First-principles data

SrBa₂I₆ (P3̄, #147)
functional: vdW-DF-cx
net spin moment: 0.0 μB/atom